DFT results

With transition-state theory on rev-vdW-DF2//r2SCAN+rVV10, we obtain for the reaction MoOCl4 → MoOCl3* + Cl* (with one of the surface's O pulled off it and onto the Mo in the product's settled form) on a-HfO₂ (F coverage: 6.7 nm⁻²) (1.19 nm² cell, gas at 10 Pa) (remark: this method missed its lab check on sticking probabilities; a lower path may exist; an unconfirmed saddle; one patch of a glass that a learned potential made; the slab has a lower form; with estimated vibrations) an Arrhenius Ea of the reaction from the adsorbed state at 250 °C of 0.95 eV, a log10[k(250 °C)/s⁻¹] for the adsorbed precursor state reacting of 3.7, a log10 kr (reverse reaction, kr in s⁻¹) at 250 °C of 0.5 and a log₁₀ of the forward reaction rate per surface site (s⁻¹) at 250 °C, back reaction ignored of 1.5. With transition-state theory on rev-vdW-DF2//r2SCAN+rVV10, we obtain for the reaction Ru(tmm)(CO)3 → Ru(tmm)(CO)2* + CO* (Ru(tmm)(CO)3 = tricarbonyl(trimethylenemethane)ruthenium) at a full inhibitor layer of 1-octanethiol (bound by OctSH → C8H17S* + ½ H2; 5.6 per nm²) on bare (100) face of TiN (1.78 nm² cell, gas at 10 Pa) (remark: not checked against measurements; from a constrained structure, not a true saddle; with estimated vibrations) an Arrhenius Ea of the reaction from the adsorbed state at 250 °C of 6.85 eV, a log10[k(250 °C)/s⁻¹] for the adsorbed precursor state reacting of -54.7 and a log10 of the probability of reaction per gas-surface collision at 250 °C of -70.9.